When interstitial Co in diamond cubic Si [Fd-3m] (charge 0, spin 1/2, about D3d symmetry) is calculated with r2SCAN on HSE06 geometries (remark: not HSE06's ground state), the net unpaired spin on all cobalt atoms combined is 1.16 electrons and the net unpaired spin on all silicon atoms combined is -0.16 electrons.